DFT results

monoclinic BaLa<sub>2</sub>Co<sub>3</sub>O<sub>9</sub> (Cm); r2SCAN+U; Ba 5p orbital occupancy per atom 5.9; mean energy of the filled barium 5p states measured from the Fermi level -10.69 eV; La 5d orbital occupancy per atom 1.1; mean energy of the filled lanthanum 5d states measured from the Fermi level -3.39 eV; La 4f orbital occupancy per atom 0.2; mean energy of the filled lanthanum 4f states measured from the Fermi level -2.45 eV
triclinic C<sub>12</sub>H<sub>9</sub>NO<sub>4</sub>S<sub>2</sub> (P-1); r2SCAN+rVV10; N 2p orbital occupancy per atom 4.0; normalized first moment of the occupied N 2p projected density of states about the VBM -4.69 eV; S 3p orbital occupancy per atom 1.7; normalized first moment of the occupied S 3p projected density of states about the VBM -6.90 eV
rhombohedral K<sub>3</sub>CrPu<sub>3</sub>S<sub>8</sub> (R-3m); r2SCAN+rVV10; K 3p orbital occupancy per atom 6.0; mean energy of the filled potassium 3p states measured from the Fermi level -14.19 eV; Cr 3d orbital occupancy per atom 4.6; mean energy of the filled chromium 3d states measured from the Fermi level -2.63 eV; Pu 6d orbital occupancy per atom 2.1; Pu 5f orbital occupancy per atom 5.2
monoclinic Rh<sub>6</sub>SiB<sub>3</sub> (P2<sub>1</sub>/m); r2SCAN; Rh 4d orbital occupancy per atom 8.2; mean energy of the filled rhodium 4d states measured from the Fermi level -3.04 eV; Si 3p orbital occupancy per atom 2.5; mean energy of the filled silicon 3p states measured from the Fermi level -4.70 eV; B 2p orbital occupancy per atom 2.3; mean energy of the filled boron 2p states measured from the Fermi level -4.51 eV
rhombohedral Bi<sub>2</sub>ZnPdO<sub>6</sub> (R3); r2SCAN; Pd 4d orbital occupancy per atom 7.9; normalized first moment of the occupied Pd 4d projected density of states about the VBM -3.93 eV; O 2p orbital occupancy per atom 5.0; normalized first moment of the occupied O 2p projected density of states about the VBM -3.16 eV
hexagonal Y<sub>3</sub>Mg<sub>3</sub>RhIrCu (P-6); r2SCAN; Cu 3d orbital occupancy per atom 9.8; mean energy of the filled copper 3d states measured from the Fermi level -3.31 eV
monoclinic C<sub>28</sub>H<sub>18</sub>Br<sub>4</sub>CuF<sub>2</sub>N<sub>2</sub>O<sub>2</sub> (C2); r2SCAN+rVV10; C 2p orbital occupancy per atom 2.7; normalized first moment of the occupied C 2p projected density of states about the VBM -5.43 eV; O 2p orbital occupancy per atom 4.7; normalized first moment of the occupied O 2p projected density of states about the VBM -4.26 eV; Br 4p orbital occupancy per atom 5.0; normalized first moment of the occupied Br 4p projected density of states about the VBM -2.86 eV
tetragonal SrRhPdGa<sub>2</sub> (P4/nmm); r2SCAN; Rh 4d orbital occupancy per atom 8.6; mean energy of the filled rhodium 4d states measured from the Fermi level -2.38 eV; Pd 4d orbital occupancy per atom 9.4; mean energy of the filled palladium 4d states measured from the Fermi level -3.37 eV; Ga 4s orbital occupancy per atom 1.3; mean energy of the filled gallium 4s states measured from the Fermi level -6.66 eV